DFT results

W₂PrRbO₈ (C2/c)
functional: r2SCAN
valence-band separation E_v1 − E_v2: 0.00 eV

K₂SiO₂S (P1̄)
functional: r2SCAN
valence-band separation E_v1 − E_v2: 0.28 eV

Ag₂CaGeF₈ (P2/m)
functional: r2SCAN
valence-band separation E_v1 − E_v2: 0.11 eV

CsP7 (Pbcm)
functional: r2SCAN+rVV10
valence-band separation E_v1 − E_v2: 0.11 eV

Ca3SbP (R3c)
functional: r2SCAN+rVV10
valence-band separation E_v1 − E_v2: 0.31 eV

sodium phosphorodithioate (Pbca)
functional: r2SCAN
valence-band separation E_v1 − E_v2: 0.00 eV

B-type diterbium trioxide
functional: r2SCAN
valence-band separation E_v1 − E_v2: 0.01 eV

SnHgI₂ (R3m)
functional: r2SCAN+rVV10
valence-band separation E_v1 − E_v2: 1.65 eV

PaYGe₂O₈ (I4̄m2)
functional: r2SCAN
valence-band separation E_v1 − E_v2: 0.00 eV

Bi₂BaNa₂Rb₂ (R3̄m)
functional: r2SCAN+rVV10
valence-band separation E_v1 − E_v2: 0.00 eV

NdLaN₂ (R3̄m)
functional: r2SCAN
valence-band separation E_v1 − E_v2: 0.01 eV

dibismuth trisulfate (R3̄c)
functional: r2SCAN
valence-band separation E_v1 − E_v2: 0.21 eV

C₆H₂O₂N₂Cl₂ (P1̄)
functional: r2SCAN+rVV10
valence-band separation E_v1 − E_v2: 0.02 eV

chalcopyrite SnMgAs₂ (I4̄2d)
functional: r2SCAN+rVV10
valence-band separation E_v1 − E_v2: 0.03 eV

lead borophosphate (P3₁21)
functional: r2SCAN
valence-band separation E_v1 − E_v2: 0.15 eV

YCuSe2 (P3m1)
functional: r2SCAN
valence-band separation E_v1 − E_v2: 0.00 eV

K₂RbCsSb₂O₅ (Cm)
functional: r2SCAN
valence-band separation E_v1 − E_v2: 0.38 eV

CaRb₂CsCl₅ (Immm)
functional: r2SCAN+rVV10
valence-band separation E_v1 − E_v2: 0.00 eV

SrTl₃Cs₃Br₈ (R3̄m)
functional: r2SCAN+rVV10
valence-band separation E_v1 − E_v2: 0.02 eV

C11H9F3RuS (P-1)
functional: r2SCAN+rVV10
valence-band separation E_v1 − E_v2: 0.00 eV

CeCs₂I₂Br₄ (I4/mmm)
functional: r2SCAN+rVV10
valence-band separation E_v1 − E_v2: 0.00 eV

C₁₂H₁₁IN₂S (Cc)
functional: r2SCAN+rVV10
valence-band separation E_v1 − E_v2: 0.02 eV

magnesium selenide (I4/m)
functional: r2SCAN+rVV10
valence-band separation E_v1 − E_v2: 0.01 eV

C10H15NO2S (P21)
functional: r2SCAN+rVV10
valence-band separation E_v1 − E_v2: 0.00 eV